Computed values

With PBEsol, we obtain for LaRuAsO [P4/nmm] a ΔEf of -1.93 eV atom⁻¹.
Calculations on InCoSc₃ [P6₃/mmc] with r2SCAN+rVV10 (remark: doubtful: it includes the strain energy of another functional's geometry) yield a ΔEf of -0.33 eV atom⁻¹.